Computed values

BiSbSeTe$_2$ [R3m], 2D form, 2 layers | PBEsol+D3(BJ) (remark: doubtful) | IP: 5.38 eV
RuZrSr$_2$O$_6$ [I4/m], neutral oxygen-site vacancy (6-fold site), 30-atom cell | r²SCAN | density of states within about 0.4 eV of the Fermi energy: 0.242 states/eV per atom | near-E$_F$ spin polarization: -98.49 % | net spin magnetization integrated over the cell: 6 Bohr magnetons | maximum site-projected spin moment: 2.068 Bohr magnetons